LDA predicts that polar orthorhombic HfO2 (space group 29) with cation-site Na at 6.25% and compensating O vacancies on 4.69% of the O sublattice (σ = 0, Hf30Na2O61 SQS (one configuration), monodomain, direction 1 = longest axis, direction 3 = +P defined from the fluorite structure) (remark: not checked against measurements; the polar phase is strongly distorted) has a piezoelectric tensor component d31 of 16.3 pm/V, a piezoelectric tensor component d32 of -8.2 pm/V, a piezoelectric tensor component d15 of 5.3 pm/V and a piezoelectric tensor component d24 of 15.2 pm/V.